## interstitial H in amorphous In-Si oxide (In:Si = 14:1), 152-atom sample no. 5
r2SCAN meta-GGA results
remark: a learned potential made the glass; the activation energy is too high, to judge by measurements on In-Ga-Zn oxides
long-range migration barrier from the deepest site (charge +1): 1.31 eV